Sm3Pd3Bi4 [I-43d], compare: mixture / DFT (LDA) (remark: 4f levels left out) / LDA-calculated energy gap 0.00 eV
CaB2C2 [#140], NM calculation / DFT (r2SCAN) / volume per atom 10.6 A^3/atom
Al4Zn2Cu2Te9 [#5] / hybrid DFT (HSE06) / calculated lowest direct bandgap 2.19 eV
V2SrF6 [#162] / r2SCAN+U / E_f -3.39 eV atom⁻¹
MgLi2Si [#216] / DFT (r2SCAN) / density 1.72 g/cc / E_hull (compound itself excluded from the hull) 17 meV/atom / cohesive energy 2.65 eV atom⁻¹
Fr5Co2O7 [Cmm2] / r2SCAN+U / volume per atom 28.0 A^3/atom
Rb2AgCuF6 [Fm-3m] / hybrid DFT (HSE06) / calculated lowest direct bandgap 2.12 eV / density 4.75 g/cc
SnAuAc [#216] / r2SCAN+rVV10 / modulus of rigidity 20 GPa / elastic modulus (E) 55 GPa
P2NH3I4 [#1] / hybrid DFT (HSE06) / calculated lowest direct bandgap 2.17 eV
Cr2Fe4Ba2O11 [#5] / r2SCAN+U / calculated VBM–CBM gap 2.50 eV
Rh4Mn3As [#166], double counting: fixed, kelvin: 600 / PBEsol+DMFT at 600 K with a fixed double counting, paramagnetic / E_g (DMFT, paramagnetic) 0.0 eV / largest PM-state long-lived site magnetic moment along one axis calculated with DMFT 4.0 μB / max. local √⟨m_z²⟩ (DMFT) 4.08 μB
Tl3Hg3ScO3 [C2/m] / r2SCAN+rVV10 / volume per atom 20.8 A^3/atom
CsHSe [#160] / hybrid DFT (HSE06) / calculated lowest direct bandgap 3.71 eV
Pt2Rh2Co [#123] / DFT (r2SCAN) / E_f -0.07 eV atom⁻¹
Zr2Pd3ZnIn2 [P-4m2] / DFT (r2SCAN) / density 9.29 g/cc / cohesive energy 4.39 eV atom⁻¹ / N(E_F) 0.43 per eV per atom
Mn2GeO4 [#227] / DFT (r2SCAN) / density 5.28 g/cc / E_hull (compound itself excluded from the hull) 11 meV/atom / cohesive energy 5.00 eV atom⁻¹; vs measured: Mn2GeO4 (δ, Sr2PbO4 type, Pbam): density 5.676 g/cm³ (X-ray density, quenched from high pressure, X-ray diffraction)